We ran optB88-vdW on a freestanding sheet of orthorhombic Cu$_2$WS$_2$Se$_2$ [Cmm2] (1 monolayer) (remark: doubtful: it includes the strain energy of another functional's geometry) and found that its formation energy is -0.29 eV per atom.
We ran PBE+D3(BJ) on bismuth at the selenium position in VWS₂Se₂ [P6̄m2, hexagonal] (1 of 8 replaced) and found that its substitution energy is 1.44 eV.